First-principles data

HISS + one-dimensional multiphonon theory with HSE06 coupling run on bixbyite In2O3 in Ia-3, interstitial N, net spin 2 μB at charge +1 and 1 μB at charge 0 (remark: the host also self-traps holes; such values missed their lab check badly, and real capture can be far faster) finished: hole capture cross section by direct multiphonon emission at 300 K for the defect in charge state 0 = 6.4e-21 cm²
DFT (PBEsol) run on Ru 4-mer on Si(111) with a complete CH3 termination of one CH3 on every top Si atom, lowest form found, unreacted with the surface (remark: the same calculation in r2SCAN+rVV10 missed its lab check; may include a change of the surface itself; an atom lies within the surface; the lowest form lies wholly beneath the top layer; the flat form isn't level) finished: E_f/atom, referenced to the bulk metal = 0.48 eV, Eb = (E_slab + n E_atom − E_cluster/slab)/n = 7.28 eV, energy cost of dividing into two surface-bound clusters with 2 and 2 atoms = 2.37 eV